Calculated properties

r2SCAN with HSE06's shift predicts that amorphous Si60B26Al14 oxide (remark: a learned potential made the glass) has a calculated optical band gap (Tauc) of 7.55 eV and an index of refraction at 633 nm of 1.472.
r2SCAN+rVV10 predicts that amorphous Hf0.9La0.1O1.121N0.552 (remark: a learned potential made the glass) has a dens. of 9.591 g/cc, a Young's modulus (Y) of 146 GPa, a mean coordination of the cations of 6.10, a mean bond length of 2.176 Å and a formation energy per atom (E_form) of -3.03 eV atom⁻¹.
r2SCAN gives amorphous Co68Fe18B9Sc5 (remark: a learned potential made the glass) a dens. of 7.953 g/cc, an average coordination number Z of 12.5, a mean bond length of 2.514 Å and a formation energy per atom (E_form) of 0.0220 eV atom⁻¹.
r2SCAN with HSE06's shift gives amorphous 58.7In2O3-30.2HfO2-11.1WO3 (mol%) (remark: a learned potential made the glass) a calculated optical band gap (Tauc) of 3.13 eV and an index of refraction at 633 nm of 2.107.
r2SCAN gives amorphous As36Sb20In13S31 (remark: a learned potential made the glass) an εs of 26.0.
r2SCAN+rVV10 gives amorphous 65.8SnO2-19.5Ga2O3-14.8In2O3 (mol%) (remark: a learned potential made the glass) a dens. of 6.295 g/cc, a Young's modulus (Y) of 124 GPa, a mean coordination of the cations of 5.46, a mean bond length of 2.047 Å and a formation energy per atom (E_form) of -1.82 eV atom⁻¹.
r2SCAN predicts that amorphous 55.6HfO2-33.3SiO2-11.1La2O3 (mol%) (remark: a learned potential made the glass) has an εs of 14.9.
r2SCAN with HSE06's shift gives amorphous Ge25As10Se65 (remark: a learned potential made the glass) an index of refraction at 1550 nm of 2.500.
r2SCAN with HSE06's shift gives amorphous 48.1Al2O3-37Lu2O3-14.8ZrO2 (mol%) (remark: a learned potential made the glass) a calculated optical band gap (Tauc) of 5.48 eV and an index of refraction at 633 nm of 1.845.
r2SCAN gives amorphous 39.1Al2O3-55.1SiO2-5.8B2O3 (mol%) (remark: a learned potential made the glass) an εs of 6.30.
r2SCAN with HSE06's shift gives amorphous Hf0.67Y0.33O1.289N0.364 (remark: a learned potential made the glass) a calculated optical band gap (Tauc) of 3.66 eV and an index of refraction at 633 nm of 2.207.
r2SCAN+rVV10 gives amorphous 52.2B2O3-21.7Li2O-26.1SiO2 (mol%) (remark: a learned potential made the glass) a dens. of 2.119 g/cc, a Young's modulus (Y) of 50.0 GPa, a mean coordination of the cations of 3.50, a mean bond length of 1.603 Å and a formation energy per atom (E_form) of -2.60 eV atom⁻¹.